Ti3CrSe8 in P-3m1, no. 164 / r²SCAN+rVV10 / density of states within about 0.4 eV of the Fermi level: 0.278 states/eV per atom / spin polarisation near the Fermi level: 33.54 % / largest spin moment on one atom: 2.903 μB
Zr4PdNi in I422, no. 97 / DFT (r2SCAN) / theoretical band gap: 0.0 eV
Sn4Se3Te, ultrathin sheet, biaxial strain ε_∥ = +0.75% / DFT (LDA) / ionization energy: 4.7 eV
Zr6FeNi in I4/mmm, no. 139 / optPBE-vdW (remark: doubtful: it includes the strain energy of another functional's geometry) / energy of formation: -0.2 eV/atom
Ge2Bi2S5, ultrathin sheet, at the lattice parameters of Ge2Bi2Se5 / TASK / theoretical band gap: 1.0 eV
MgCdSe2 in P4/mmm, no. 123 / DFT (r2SCAN) / bulk modulus: 69 GPa
Sn5STe4 in C2/m / hybrid DFT (HSE06) (remark: doubtful: the gap is so narrow that the bands may be crossed or inverted) / theoretical band gap: 0.1 eV
La2PtCuAl4 in Amm2 / SevenNet-l3i5 (machine-learned potential) / lowest optical phonon at the zone centre (negative if imaginary): 65.68 cm⁻¹
Cd2InBiO6 in R3, no. 146 / SevenNet-0 (machine-learned potential) / bulk modulus: 125 GPa
Zn3SiSe2F6 in P-3m1, no. 164 / CAM-B3LYP / theoretical band gap: 6.9 eV
Ga3B5N6Sb2 in Pm, no. 6 / r²SCAN+rVV10 / density of states within about 0.4 eV of the Fermi level: 0.095 states/eV per atom
In3GaS4 in P3m1, on the lattice of In3GaSe4 / hybrid DFT (HSE06) / theoretical band gap: 1.1 eV